Simulation summary

We ran rev-vdW-DF2 on a single adsorbed Bi atom on θ-TaN(0001) bearing a full NH layer at the next N positions (remark: an idealized termination) and found that its shortest distance to an H atom at the transition state of the lowest-barrier hop is 1.87 Å, its hTS of the easiest hop (zero at the clean surface's outermost atom) is 0.90 Å, its Bader charge at the transition state for the most favourable hop is 1.09 e and its abs(μ_spin) on the adatom (Hirshfeld, easiest-hop saddle) is 0.00 μ_B.